gaseous InH3(NMe3), name: trihydrido(trimethylamine)indium by ωB97M-V//ωB97X-D3(BJ) (remark: not checked against measurements; the ion is at best metastable) => anion vertical detachment energy (the anion is in loosely held pieces) 1.28 eV
gaseous Sc(NH2), name: amidoscandium by CCSD(T)//ωB97X-D3(BJ) (remark: not checked against measurements) => anion vertical detachment energy 0.58 eV
gaseous GaMe(OH2), name: aqua(methyl)gallium by ωB97M-V//ωB97X-D3(BJ) (remark: not checked against measurements; more diffuse functions might bind the anion more; the ion is at best metastable) => anion vertical detachment energy (the anion is in loosely held pieces) 0.20 eV
gaseous GeMe3(NCO), name: (isocyanato)trimethylgermane by r²SCAN-D4//ωB97X-D3(BJ) (remark: not checked against measurements; the ion is at best metastable) => anion vertical detachment energy 1.05 eV